crystal	case	theory	volume per cation site (TS) [Å3]	calculated energy gap (at the transition state) [eV]
Pca2_1 HfO2:V with 12.5% V and 3.12% charge-compensating vacancies, both on the cation sublattice	stress-free, one Hf27V4O64 SQS, most favourable unconstrained ferroelectric reversal path identified in a cell of 32 f.u.	r2SCAN+rVV10	33.96	1.95